1. Ti₂HfCN₂ [P3̄m1]: hybrid DFT (HSE06) D(E) averaged from about 0.4 eV below to about 0.4 eV above E_F 0.266 states/eV per atom, Hill shear modulus 201.3 GPa, isotropic Young's modulus in the Voigt–Reuss–Hill (VRH) scheme 488.4 GPa, stiffness matrix element C11 546.6 GPa, stiffness matrix element C12 147.8 GPa, stiffness matrix element C13 160.1 GPa